Calculated properties

Crystal; Symmetry; System; Functional; Remark; top zone-centre optical mode [1/cm]
monoclinic C₂Si₃; Cm; -; PBEsol; without LO-TO splitting; 1001
tetragonal PtCo₂Ti; P4/mmm; under biaxial strain of -2.25% in the (001) plane; EAM (force field); "doubtful: it relaxed to a cell whose proportions differ from the given one's by over 8%; without LO-TO splitting"; 306